First-principles data

Formula  Space group  Case  Method  Remark  Result
VRuIrGa  F-43m  (110) surface, 6.4 Å film  DFT (r2SCAN)  -  density of states within about 0.2 eV of the Fermi level 0.501 states/eV per atom; largest spin moment on one atom 0.000 μB
VTaSi  P4/nmm, #129  (100) facet, thickness t = 12.3 Å  hybrid DFT (HSE06)  -  density of states within about 0.2 eV of the Fermi level 0.492 states/eV per atom
In₂Rh₃Mg  P3̄m1, #164  (101̄0) facet, thickness t = 11.6 Å  hybrid DFT (HSE06)  -  density of states within about 0.2 eV of the Fermi level 0.258 states/eV per atom
Au₄Pd₂Sr  I4/mmm, #139  (100) facet, thickness t = 7.0 Å  DFT (r2SCAN)  doubtful  density of states within about 0.2 eV of the Fermi level 0.313 states/eV per atom